Computed values

Task: estimate the harmonic transition-state theory on r2SCAN+rVV10//rev-vdW-DF2 result for MoOF4* → MoOF3* + F* on Mo(110) already carrying 10.7 × 10¹⁴ NH/cm² (A = 1.12 nm²) (remark: the same calculation in rev-vdW-DF2 missed its lab check on clean surfaces' barriers; the barrier may be too high, as the path starts above the reactants' lowest state; the layer rearranges into a higher form than its reference, and a lower one may exist; may be too fast, as any rise to the separated fragments isn't counted).
Answer: log10 of the forward rate constant in s⁻¹ (200 °C) 5.9, log10 of the forward rate constant in s⁻¹ (300 °C) 7.1, log10 of the forward rate constant in s⁻¹ (400 °C) 8.0 and log10 of the reaction probability per collision from the gas (300 °C, if the layer doesn't block it) 0.0

Q: What does LAK on r2SCAN geometries give for bulk AlP (F-43m) in which Cd substitutes for 6.25% of the Al (N_Cd = 1.5×10²¹ cm⁻³) (neutral dopants in a periodic supercell, undoped r2SCAN lattice parameters, without SOC) (remark: not checked against measurements)?
A: The shift on doping of the lowest level into which the valence band edge splits is -0.469 eV, the spectral weight of the lowest level into which the valence band edge splits is 21 %, the shift on doping of the second-lowest level into which the valence band edge splits is 0.249 eV and the spectral weight of the second-lowest level into which the valence band edge splits is 75 %.

Task: estimate the RPBE result for hafnium monocarbide (space group Fm-3m) (stretched along [111], otherwise unconstrained) (remark: past the first instability in r2SCAN).
Answer: true tensile stress (at 17.5% tensile strain) 58.8 GPa, true tensile stress (at 20% tensile strain) 63.7 GPa, true tensile stress (at 22.5% tensile strain) 67.7 GPa, true tensile stress (at 25% tensile strain) 71.0 GPa, true tensile stress (at 27.5% tensile strain) 73.5 GPa and true tensile stress (at 30% tensile strain) 75.3 GPa

Task: estimate the DFT (r2SCAN) result for a defect pair of a C interstitial defect and a missing Al atom (C(i)–V(Al)) in HfAl (space group Cmcm) (in a hole beside the vacant site).
Answer: relaxation volume (192-site supercell) -0.1 Å³, distance from the defect atom to the nearest Al atom 2.09 Å and distance from the C defect atom to the center of the vacant site 2.06 Å

Q: What does r2SCAN on r2SCAN+rVV10 geometries give for the reaction P=O + H2 → P(H)-OH of one molecule with one P=O bond in BPSG with an atomic ratio B:P:Si = 3:2:14 (modeled as Si28B6P4O75) (selected typical bond: 1.45 Å, bonds from target P to O: 1.45, 1.56, 1.56 and 1.58 Å, coordination of the double-bond O: 1 P) (remark: the same calculation in r2SCAN+rVV10 missed its lab check on reaction energies; the glass is a bond-switching model)?
A: The reaction energy (from the free gas and the empty glass, negative if favourable) is 0.82 eV.

Q: What does rev-vdW-DF2 give for the reaction CH3OH* → CH3O* + H* on Rh(111) precovered with 1.9 (MeCp) per nm² (1.57 nm² cell)?
A: The O-H distance in the transition state (breaking bond) is 1.50 Å, the magnitude of the transition state's imaginary frequency (rigid slab) is 560 cm-1, the net Bader charge on the adsorbate in the transition state is -0.33 e and the zero-point correction to the forward barrier is -0.19 eV.

Task: estimate the hybrid DFT (HSE06) result for a Si dangling bond (backed by two Ge and one O) near the interface of HfO2/SiO2 on Si0.75Ge0.25(001) strained to Si (0.4 Å into the Si0.75Ge0.25 from interface 4, the lower (001) face of Si0.75Ge0.25 against SiO2, total charge 0, reaction: Si-H + H2S → Si-SH + H2) (remark: one path at one site in one model; more than one step, with one saddle converged; not checked against measurements).
Answer: energy of the transition state relative to the neutral passivated site alone and H2S in the gas 1.40 eV

Task: estimate the r2SCAN+rVV10 result for the reaction O-H* + O-Ta(NtBu)(NEt2)2* → (O)2Ta(NtBu)(NEt2)* + HNEt2 (later ligand exchange; following O-H* + Ta(NtBu)(NEt2)3 → O-Ta(NtBu)(NEt2)2* + HNEt2; the grafted Ta is bonded to one O and one OH of the surface) on hydroxylated hexagonal La2O3(0001) surface with 10.0 OH/nm² (surface supercell of 1.20 nm²) (remark: this method missed its lab check on barriers; may be largely strain; other bonds change too).
Answer: activation barrier 0.39 eV and reverse barrier (from the adsorbed products) 0.26 eV

Task: estimate the HISS + transition-state theory with a kT/h prefactor result for V_O near the interfaces of SiO2 on the two polar faces of 4H-SiC (3.5 Å into the amorphous SiO2 from interface 1, the Si face, (0001), of 4H-SiC against SiO2, total charge 0, reaction: Si-Si + HF → Si-F + H-Si) (remark: one path at one site in one model; only one step of a longer route, starting from an intermediate; not checked against measurements).
Answer: log10 of the zero-point-corrected forward rate per second (at 125 °C) 3.5, log10 of the zero-point-corrected forward rate per second (at 400 °C) 7.6, log10 of the zero-point-corrected reverse rate per second (at 125 °C) -33.0 and log10 of the zero-point-corrected reverse rate per second (at 400 °C) -14.0

Q: What does r2SCAN+rVV10 give for Hf0.75Zr0.25O2:Sr (Pca2₁, 3.12% cation-site substitution, 1.56% of O sites vacant for charge balance) (0 GPa, one Hf23Zr8SrO63 quasirandom supercell, spatially uniform +P to −P switching, tetragonal pathway)?
A: The mean travel of the anions relative to the cations is 0.534 Å and the effective charge of an anion over its travel is -1.96 e.

Q: What does ωB97M-V/SMD//B3LYP-D4 with 12 explicit outer waters and a learned potential's vibrations give for the aqueous conversion of [Fe(C2O4)(OH)(H2O)3]⁻ (octahedral, quintet, ligand bound by 2 carboxyl O) to [Fe(C2O4)(OH)(H2O)2]⁻ (trigonal bipyramidal, quintet, ligand bound by 2 carboxyl O) (balanced by liquid water; ligand, in any protonation state: oxalate) (remark: not checked against measurements; unsure by about 10 kJ/mol)?
A: The standard Gibbs energy change at 25 °C is 12.0 kJ/mol.

Task: estimate the DD-PBE0 on HSE06 geometries result for a defect pair of Ge at the Al position and Mg at the Al position (GeAl–MgAl) in wurtzite aluminum nitride (space group P6_3mc) (charge +1, spin 1/2, about Cs symmetry, nucleus: Al with 4 N at 1.87 to 1.91 Å, 1.91 Å from the atom with the most spin) (remark: the isotropic part lacks core polarization).
Answer: isotropic ²⁷Al hyperfine coupling a -26.7 MHz and axial ²⁷Al hyperfine coupling b (A∥ = a + 2b) 1.16 MHz